DFT results

[r2SCAN+rVV10] initially bare Cu(100), after adsorbing 1.0 Cl per nm², removal of one surface atom as Cu(g), 1.01 nm² cell (remark: not checked against measurements; an upper bound): energy cost of removal at the easiest site found, with any ligands abstracted from the surface = 4.54 eV
[harmonic transition-state theory on rev-vdW-DF2] surface reaction SiIN(C(CH3)(NCH3))(CH3)(ads) → Me-amd(ads) + SiI(ads) on CoSi(100) (Co/Si termination), Me-amd: N,N'-dimethylacetamidinate (remark: this method missed its lab check on barriers; an adsorbate has partly split; close to its periodic image, so may depend on the cell's size): decadic logarithm of the forward rate coefficient in s⁻¹ at 200 °C = 11.8, decadic logarithm of the forward rate coefficient in s⁻¹ at 300 °C = 11.9, decadic logarithm of the forward rate coefficient in s⁻¹ at 400 °C = 11.9
[ωB97M-V//ωB97X-D3(BJ)] the gas-phase dissociative ionization e⁻ + Mo(CO)2(NH3) → Mo(CO)2⁺ + NH3 + 2 e⁻ (remark: not checked against measurements; unsure, as CCSD(T) disagrees; a ground state's spin is unsure): 0 K thermochemical limit for the reaction = 7.84 eV
[rev-vdW-DF2] PH3/β-Mo2N(001) (mixed Mo/N termination): change in zero-point energy upon adsorption = 0.08 eV, Bader net charge Q_ads = 0.00 e, work function change upon adsorption at one adsorbate per 1.08 nm² = -0.38 eV, upper end of the adsorbate's harmonic vibrational spectrum = 2326 cm⁻¹
[DFT (r2SCAN)] InGaZnO4 (P2/m), N on O's site next to interstitial F, with its cations ordered, in its lowest form at each charge (remark: the pair may not be bound; not checked against measurements): relaxation volume (charge state -2, electron reservoir at the VBM) = 7.3 Å³, relaxation volume of the defect with charge -2, electron chemical potential at the CBM = 0.9 Å³, dE_f/dε_∥ ((001) biaxial strain, tension positive, charge state -2, EF = E_VBM) = -225 meV/%, slope of defect formation energy vs. tensile strain, uniaxial stress along [100], charge -2, Fermi level at the valence band edge = -41 meV/%
[transition-state theory on optB88-vdW//r2SCAN+rVV10] amorphous Si3N4 with surface densities of 4.3 NH2 and 4.3 NH per nm², bis(cyclopentadienyl)ruthenium adsorbed, 1.16 nm² cell, gas at 10 Pa (remark: not checked against measurements; one patch of a glass that a learned potential made; the slab has a lower form): lg θeq for molecular adsorption at 250 °C, with no reactions considered = -4.8
[HISS] ZB InP, Ir_In, net spin 0 μB at charge +2 and 1 μB at charge +1: generalized coordinate change ΔQ, charge states +2/+1 = 2.48 amu^½ Å, maximum atomic displacement between charge states +2 and +1 = 0.13 Å
[ωB97M(2)//PBE0-D3(BJ)] gas-phase reaction Co(EtCp)2 → Co(EtCp)(CH3) + cyclo[C(CH2)CHCHCHCH] (remark: the same calculation in ωB97M-V missed its lab check on main-group barriers; the saddle lies below the separated products; a ground state's spin is unsure; a bond opens before this saddle, over an unknown barrier; the products need a change of spin): activation enthalpy of an individual reaction step at 298 K = 278.9 kJ/mol
[PBE0-D3(BJ) on r2SCAN+rVV10 geometries] SiO2 (amorphous, densified), reaction Si-O + HF → Si-F + H-O of one molecule with one Si-O bond, at one 1.63 Å bond picked as typical, with the attacked Si bonded to 4 O, and the leaving O to 2 Si at an angle of 148° to the bond (remark: the same calculation in r2SCAN+rVV10 missed its lab check on reaction energies; the glass is a bond-switching model): energy change on reaction, starting from the free gas and the gas-free glass (negative when favoured) = 0.51 eV
[r2SCAN + transition-state theory with r2SCAN vibrations] TiSi2 (Cmcm, #63), Si_i (remark: this method missed its lab check on diffusion in compounds): lg D of the migrating defect in the [010] direction (b axis), D in cm² s⁻¹, 300 °C = -13.1
[DD-r2SCAN] HfZrO4 (Pc), interstitial O, an ordered alloy, in its lowest form at each charge (remark: not checked against measurements): relaxation volume (charge state -2, electron reservoir at the VBM) = 6.8 Å³, relaxation volume of the defect with charge -2, electron chemical potential at the CBM = 2.5 Å³, dE_f/dε_∥ ((001) biaxial strain, tension positive, charge state -2, EF = E_VBM) = 10 meV/%, slope of defect formation energy vs. tensile strain, uniaxial stress along [100], charge -2, Fermi level at the valence band edge = 45 meV/%
[RPBE] threefold-coordinated Si atom bonded to two Si and one O, close to the interface of HfO2/SiO2 on Si(001), 0.6 Å into the Si from interface 1, the upper (001) face of Si against SiO2, total charge 0, reaction: Si-H → bare Si + H in a nearby bond (remark: one path at one site in one model; the same calculation in HSE06 missed its lab check): forward reaction barrier = 2.85 eV
[DFT (r2SCAN)] Si vacancy with added 2 H near the interface of SiO2 on the polar faces of 4H-SiC, 3.2 Å into the 4H-SiC from interface 1, the Si face, (0001), of 4H-SiC against SiO2 (remark: one site in one model; the defect moves or rebonds away from this site; a broken-symmetry spin state; not checked against measurements): energy released on binding 2 free H atoms at constant charge 0 = 8.44 eV, binding energy (positive if bound) relative to 2 free H atoms (Fermi level at the VBM of 4H-SiC) = 6.05 eV
[ωB97X-D3(BJ)] gaseous Ni(PF3)2⁻, doublet, anion of: bis(trifluorophosphine)nickel: zero-point energy EZP = 0.525 eV
[r2SCAN+rVV10//rev-vdW-DF2] elementary step CH3NC(CH3)NCH2* + * → CH3NC(CH3)NCH* + H* on Ru(10-11) (remark: the same calculation in rev-vdW-DF2 missed its lab check): reaction barrier measured from the adsorbed reactant = 0.26 eV, Ea,app (from the gas-phase reactant) = -3.91 eV
[a collision-limit estimate on ωB97M-V//PBE0-D3(BJ)] gas-phase reaction SbMe2F → SbMe2 + F (remark: not checked against measurements): upper limit of log10 k∞ (k∞ in s⁻¹) at 200 °C = -33.6, upper limit of log10 k∞ (k∞ in s⁻¹) at 300 °C = -24.9, upper limit of log10 k∞ (k∞ in s⁻¹) at 400 °C = -18.7
[ωB97M-V//ωB97X-D3(BJ)] gas-phase abstraction reaction of ScBr3 with SiH3 to give ScBr2 and SiH3Br (remark: this method missed its lab check on transition metals' reaction enthalpies): molar reaction enthalpy ΔrH at T = 298 K = 18.2 kJ/mol, ΔrG(100 °C, 1 bar) = 19.4 kJ/mol, ΔrG(200 °C, 1 bar) = 19.6 kJ/mol, ΔrG(300 °C, 1 bar) = 19.7 kJ/mol, ΔrG(400 °C, 1 bar) = 19.8 kJ/mol
[r2SCAN+rVV10//rev-vdW-DF2] Al(CH3CH(CH2)CH3)2Cp/RhAl(110) (Al/Rh termination) (remark: the same calculation in rev-vdW-DF2 missed its lab check; some starts fell apart, so it may be short-lived): energy of formation from gaseous Al(CH3CH(CH2)CH3)2Cp = -2.95 eV, E_form (ref. Al(s), CH4(g), H2(g)) = 9.32 eV
[ωB97M-V//ωB97X-D3(BJ)] gas-phase ion-pair formation e⁻ + ZrCl4(OMe2) → ZrCl4⁻ + Me2O⁺ + e⁻ (remark: not checked against measurements): 0 K thermochemical limit for the reaction = 8.81 eV
[transition-state theory on PBEsol with r2SCAN+rVV10's prefactor] isolated Ru adatom on W(110) with 25% Sb in the top layer (remark: not checked against measurements; the adatom is metastable, as it's lower once it enters or rearranges the surface; the adatom is partly embedded, or the surface buckles under it; the added element's arrangement is assumed; the prefactor is assumed, and may be tenfold off; only a scale, as the barrier is under 3 kT): kex per path, adatom ↔ surface atom (T = 400 °C) = 2.1e+11 s⁻¹
[HSE06 ΔSCF] polar-oriented GaN with SiO2 overlayers, N atom (bonded to 4 Ga at 1.92 to 1.99 Å; 2.4 Å from the defect's centre; 6.0 Å into the GaN from the interface at the N face (000-1) of GaN) at interstitial H (charge -1; 4.6 Å into the GaN from the interface at the N face (000-1) of GaN) in a stack (remark: atoms' shifts narrowly missed their lab check; one small model of the interface): N 1s BE shift vs. the same atom without the defect = -0.55 eV
[DFT-PBEsol] wurtzite-type AlN with lutetium substituted on 33.3% of the cation sites, (0001) film at +1% biaxial strain, one quasi-random Al32Lu16N48 cell, single domain (remark: not checked against measurements): piezoelectric constant e33 = 2.56 C/m2, piezoelectric constant e31 = -0.74 C/m2, piezoelectric constant e15 = -0.24 C/m2, e31,f = -2.38 C/m2
[DFT (r2SCAN)] amorphous In-Ga oxide (In:Ga = 1:2), Ga atom (neighbours O at 1.86, 1.86 and 1.88 Å; nearest metal Ga at 2.76 Å; 1.92 Å from the defect) with the most spin in its sphere at an O vacancy (charge +1; the missing O was bonded to 4 Ga; nearest metals Ga at 1.9 Å, Ga at 2.3 Å, Ga at 2.3 Å, Ga at 2.4 Å and Ga at 3.2 Å) (remark: not checked against measurements; a learned potential made the glass; this method's Ga and In couplings were 30 to 70% too small in two measured radicals; the isotropic part lacks core polarization; this form is never the stable one in HSE06): ⁶⁹Ga isotropic HFC constant = 2030 MHz, ⁶⁹Ga principal HFCC (smallest in magnitude) = 1951 MHz, principal value of A(⁶⁹Ga) with the second-largest magnitude = 1952 MHz, principal value of A(⁶⁹Ga) with the largest magnitude = 2187 MHz
[DFT (r2SCAN)] a-InGaZnO (In:Ga:Zn = 2:1:1), O atom (bonded to 4 In; 3.94 Å from the defect) at an O vacancy (charge +2; the missing O was bonded to 3 In and 1 Zn; nearest metals In at 2.4 Å, Zn at 2.5 Å, In at 2.6 Å, In at 2.6 Å and In at 3.4 Å) (remark: not checked against measurements; a learned potential made the glass; without the cell's charged background, about 0.2 eV higher per unit of positive charge; with the core hole its sign may differ): initial-state O 1s core-level shift (CLS) from the mean O binding energy in the defect-free film = -0.06 eV, change in the atom's initial-state O 1s binding energy on introducing the defect = 0.13 eV
[r2SCAN-D4//ωB97X-D3(BJ)] the gas-phase dissociative electron attachment e⁻ + MoCl5(SH) → MoCl4(SH)⁻ + Cl (remark: not checked against measurements): 0 K thermochemical limit for the reaction = -2.31 eV
[optB88-vdW//rev-vdW-DF2] H2 adsorbed on the Mo(110) surface precovered with 1.7 × 10^14 (CH3)3CN/cm², 1.75 nm² cell (remark: the same calculation in rev-vdW-DF2 missed its lab check on clean surfaces): chemisorption or physisorption energy (negative if bound) = -0.34 eV
[r2SCAN+rVV10] wurtzite-type GaN with scandium substituted on 16.7% of the cation sites, (0001) film at 0% biaxial strain, one quasi-random Ga40Sc8N48 cell, single domain (remark: this method missed its lab check): effective thin-film piezoelectric coefficient d33,f (substrate-clamped, along the surface normal) = 3.89 pm/V
[r2SCAN with semicore states] a-InGaZnO (In:Ga:Zn = 2:3:1), Ga atom (bonded to 4 O at 1.83 to 1.87 Å), defect-free, quenched sample 2 (remark: such values missed their lab check; a learned potential made the glass): C_Q(⁷¹Ga) = 8.9 MHz
[r2SCAN+rVV10] GaN (10-10) (clean, 1 In in nearest like top-layer site not bonded to reaction site), reaction Ga(CH3)3(g) → Ga(CH3)2* + CH3* (dissociative adsorption; Ga(CH3)2 goes to the N atom and CH3 to the Ga atom) at two bonded surface atoms (bare Ga and bare N), 1.32 nm² cell (remark: not checked against measurements): pre-reaction adsorption energy, negative when bound = -1.74 eV, ΔE_rxn from the separated reactants to the product = -2.53 eV
[HSE06 (partly with r2SCAN force constants) + T-matrix and Boltzmann transport] alpha-Al2O3 (R-3c, #167), Cu_i, charge +1, no free-carrier scattering, 1e20 defects/cm³, averaged over directions (remark: the same calculation in r2SCAN missed its lab check on dopants that give free carriers; the defect's scattering is probably a little low): κ_lat at 300 K with boundary scattering (L = 20 nm) = 10.7 W/(m·K), κ_lat at 300 K with boundary scattering (L = 100 nm) = 16.7 W/(m·K), κ_lat at 300 K with boundary scattering (L = 1000 nm) = 23.8 W/(m·K)
[transition-state theory on ωB97M-V//r2SCAN+rVV10] a-Si2N2O (NH2: 1.7 nm⁻², OH: 3.4 nm⁻², NH: 3.4 nm⁻²), reaction O-H* + BCl3 → O-BCl2* + HCl, 1.18 nm² cell, gas at 10 Pa (remark: r2SCAN+rVV10 missed its lab check on sticking probabilities; a lower path may exist; a proton moves first, over the path's highest saddle; includes a surface proton's move; its edge-sharing tetrahedra may be unusually reactive; one patch of a glass that a learned potential made; the slab has a lower form): Ea(from adsorbed state, 250 °C) in the Arrhenius rate law = 0.26 eV, log10(k/s⁻¹) from the adsorbed state at 250 °C = 10.8
[DFT (r2SCAN)] Zr on Ta's site in amorphous Ta36Si14N50, mean over sites (remark: not checked against measurements; a learned potential made the glass; only 1 site gave a value; sites were chosen for an easy hop of the host's atom): defect-pair binding energy with a neighbouring V_Ta (positive: attractive, negative: repulsive) = 0.43 eV, activation barrier for a jump into an adjacent vacant Ta site = 0.28 eV, vacancy-assisted diffusion activation energy measured from the Ta self-diffusion value (difference of migration barriers, less the binding to the vacancy) = -1.16 eV